{"compound": "SrCu₆O₈", "space_group": "Fm-3m, No. 225", "method": "DFT (r2SCAN)", "energy of formation [eV/atom]": -0.94}
{"compound": "TcMn₄Os₃", "space_group": "P-6m2, No. 187", "method": "DFT (r2SCAN)", "net moment [μB/atom]": 0.00}
{"compound": "PdPt₉(10-10) surface", "space_group": "P-6m2, No. 187", "method": "DFT (r2SCAN)", "surface energy [J/m2]": 1.73}
{"compound": "Ni₂SnO₅", "space_group": "C2/m, No. 12", "method": "r2SCAN+U+rVV10", "largest atomic moment [μB]": 1.63, "magnetisation [T]": 0.00, "lead of parallel spins over the best other order [meV per magnetic atom]": -4}
{"compound": "V2AgAl", "space_group": "P4/mmm", "method": "DFT (r2SCAN)", "density [g/cm³]": 6.57, "cohesive energy [eV/atom]": 4.11, "states at Fermi level [per eV per atom]": 0.49}
{"compound": "Rb3TlI4", "space_group": "R-3m", "system": "(01-18) surface", "method": "r2SCAN+rVV10", "ionization energy [eV]": 5.49}
{"compound": "MgFeAg2", "space_group": "Pmma", "method": "DFT (r2SCAN)", "remark": "the magnetic order is undecided", "largest atomic moment [μB]": 3.04, "magnetisation [T]": 0.49, "size of the spin polarisation at Fermi level [%]": 28, "lead of parallel spins over the best other order [meV per magnetic atom]": 0.0}
{"compound": "Ag2InGe", "space_group": "P21/m", "method": "DFT (r2SCAN)", "energy of formation [eV/atom]": -0.01}
{"compound": "Ti₆IrCu", "space_group": "Pm-3, No. 200", "method": "DFT (r2SCAN)", "density [g/cm³]": 7.24, "energy above competing phases [meV/atom]": 25, "cohesive energy [eV/atom]": 5.22, "states at Fermi level [per eV per atom]": 0.87}
{"compound": "InMoO₄(O₂)", "space_group": "Imm2, No. 44", "method": "r2SCAN+rVV10", "largest atomic moment [μB]": 0.32, "magnetisation [T]": 0.00, "lead of parallel spins over the best other order [meV per magnetic atom]": -8}
{"compound": "Mn₂CrWO₆", "space_group": "P1, No. 1", "method": "r2SCAN+U", "remark": "the magnetic order is undecided", "largest atomic moment [μB]": 4.11, "magnetisation [T]": 0.62, "lead of parallel spins over the best other order [meV per magnetic atom]": -36}
{"compound": "NbPt₃Si", "space_group": "Cmcm, No. 63", "method": "DFT (r2SCAN)", "volume [Å³/atom]": 15.3}
{"compound": "Co₃Si₅", "space_group": "P-3m1, No. 164", "method": "DFT (r2SCAN)", "volume [Å³/atom]": 11.9}
{"compound": "CuNiHfO₄", "space_group": "P2/c, No. 13", "method": "r2SCAN+U", "density [g/cm³]": 8.01, "energy above competing phases [meV/atom]": 67}
{"compound": "ZrRuO₄", "space_group": "I4₁/amd, No. 141", "method": "DFT (r2SCAN)", "net moment [μB/atom]": 0.00}
{"compound": "LaPdCu₂", "space_group": "Pmma, No. 51", "method": "the RPA on formation and cohesion (on r2SCAN's orbitals)", "formation energy by the RPA [eV per atom]": -0.40}
{"compound": "Cu₃AsP", "space_group": "Cmcm, No. 63", "method": "r2SCAN+rVV10", "volume [Å³/atom]": 15.0}
{"compound": "Fe₄NiPt₂Ga(301) surface", "space_group": "I4/mmm, No. 139", "method": "DFT (r2SCAN)", "surface energy [J/m2]": 2.14}
{"compound": "GaAlTeS", "space_group": "P63mc", "method": "DD-r2SCANH with spin-orbit coupling", "calculated band gap [eV]": 1.25}
{"compound": "MoPt₃P₅", "space_group": "P-3, No. 147", "method": "r2SCAN+rVV10", "net moment [μB/atom]": 0.06}
{"compound": "Co₅AlSi₂(100) surface", "space_group": "P4/mmm, No. 123", "method": "DFT (r2SCAN)", "surface energy [J/m2]": 2.01}
{"compound": "NiFe₅B₁₆N₁₆S₆", "space_group": "C2, No. 5", "method": "DFT (r2SCAN)", "largest atomic moment [μB]": 3.09, "magnetisation [T]": 0.00, "size of the spin polarisation at Fermi level [%]": 0.00, "lead of parallel spins over the best other order [meV per magnetic atom]": -341}
{"compound": "LiLu(NO3)4", "space_group": "I-4", "method": "hybrid DFT (HSE06)", "net moment [μB/atom]": 0.00}
{"compound": "LaMn₃AlN₄", "space_group": "P-4, No. 81", "method": "DFT (r2SCAN)", "volume [Å³/atom]": 12.1}